DFT results

According to rev-vdW-DF2//r2SCAN+rVV10, HfCp2Me2 adsorbed on Si(100)-(2×1), with one H on each dimer atom (coverage 0.85 per nm², intact) (remark: not checked against measurements) has a ΔE_ads (negative means binding) of -0.50 eV.